Calculated properties

## ordered Zr0.5Ti0.5MoN (Pm, no. 6)
PET-OMat-S (machine-learned potential) results
atomic volume: 13 Å3/atom

## Rh-Cu-Pb compound Rh2CuPb (Fm-3m, no. 225)
r2SCAN-L results
atomic volume: 16 Å3/atom

## lanthanum zirconium carbide LaZrC (Pmmn, no. 59)
PBEsol results
atomic volume: 21 Å3/atom

## lithium silver chloride Li3AgCl4 (R3m, no. 160), under biaxial strain of -1% in the (0001) plane
BLYP results
atomic volume: 24 Å3/atom